| Formula | Case | Functional | Remark | Activation energy from the adsorbed state [eV] | TS energy relative to separated reactants [eV] |
|---|---|---|---|---|---|
| OH-terminated monoclinic HfO2(-111) (2.3 terminal and 2.3 bridging OH nm⁻²) | reaction Mo(CO)6 → MoC6O6* (in which the surface's O-H bond parts), 1.31 nm² cell | rev-vdW-DF2//r2SCAN+rVV10 | r2SCAN+rVV10 missed its lab check on barriers | 0.60 | -0.04 |